Computed values

Compound, Space group, Theory, E_form [eV/atom]
La2FeNiGe4, Amm2, r2SCAN, -0.67
UH₈C₁₄O₆, C2/m, r2SCAN+rVV10, -0.64
LaNiO3, Pnma, r2SCAN+U, -2.48
Rb₂NpSi₃O₉, P6₃/m, r2SCAN, -3.03
Hf-Rh-Pd compound Hf₄RhPd, Cmmm, r2SCAN, -0.58
Ba-Y-Bi compound BaYBi, I4/mmm, r2SCAN+rVV10, -0.90
La-Cu-Au compound La₅Cu₂Au₅, C2/m, r2SCAN, -0.71
Ca-Sc-Ti-Ir compound CaScTiIr₂, I4̄m2, r2SCAN, -0.77
SrPdGe₂Si, I4mm, r2SCAN, -0.55
strontium magnesium iridium arsenide Sr₂MgIr₃As₄, P4̄m2, r2SCAN, -0.71
Ba2Y2CuPtO8, Pnma, r2SCAN, -2.56
lanthanum cobalt phosphide La₂CoP, Amm2, r2SCAN, -0.79
barium aluminum niobium oxide Ba₄AlNbO₈, P2₁/c, r2SCAN, -3.15
indium aluminum fluoride In₂AlF₅, C2/c, r2SCAN+rVV10, -2.86
Y-Cu-Zn compound Y₃Cu₈Zn, R3m, r2SCAN, -0.17
Sm3Au3Bi4, I-43d, r2SCAN+rVV10, -0.84
HgNp(PO₄)₂, C2/m, r2SCAN, -2.43
gadolinium iron cobalt silicide Gd₂FeCoSi₂, P4̄m2, r2SCAN, -0.58
Ba-Mg compound BaMg₅, P6/mmm, r2SCAN, -0.07
La₄CuZnRh₂O₁₂, P1̄, r2SCAN, -2.41
lithium thulium yttrium selenide Li₄Tm₃YSe₈, R3̄m, r2SCAN, -1.96
Pd-In-Al compound Pd₈In₂Al, Immm, r2SCAN, -0.51
skutterudite Sn₃Ir₂Te₃, -, r2SCAN+rVV10, -0.45
francium calcium telluride Fr₂CaTe₂, Ibam, r2SCAN+rVV10, -1.44
Ba₂GaO₃F, P4/nmm, r2SCAN, -2.92
AgMo2O2(PO4)(P2O7), P21/c, r2SCAN+U, -2.14
Ba2SrWO6, Fm-3m, r2SCAN, -2.97
barium zinc gallium germanide BaZnGa₂Ge, Imm2, r2SCAN, -0.46
BaCo₂(AsO₄)₂, P1̄, r2SCAN+U, -1.79
Hf-Ni-Al compound HfNiAl₃, Pnma, r2SCAN, -0.53
La3Ag2In7, R-3m, r2SCAN, -0.51
strontium gold germanide SrAu₁₁Ge, C2/m, r2SCAN, -0.19